Computed values

r²SCAN predicts that ZnMgSr₄Sb₄ (space group Cm) has a formation energy of -1.05 eV per atom.
r²SCAN predicts that AuCu6Ga (space group P-6m2) has an electronic density of states near the Fermi level (within about 0.4 eV) of 0.260 states/eV per atom.
HISS predicts that calcium replacing lanthanum (Ca_La) (4-fold site) in NbLa₃O₇ (space group Cmcm) (16.7% Ca) (remark: doubtful: the run may have ended in a false, metastable or unconverged electronic or spin state) has a theoretical widest DOS gap near the Fermi level E_F of 4.585 eV, a theoretical occupied-unoccupied gap of 0.000 eV and a maximum local spin moment of 0.138 μ_B. Experiment gives undoped NbLa3O7 (phase not stated) a band gap of 3.9 eV (powder).
HSE06 predicts that tungsten replacing tantalum (W_Ta) in Rh₃Nb₂Ta (space group P4/mmm) (1 in 4) has an electronic density of states near the Fermi level (within about 0.4 eV) of 0.633 states/eV per atom.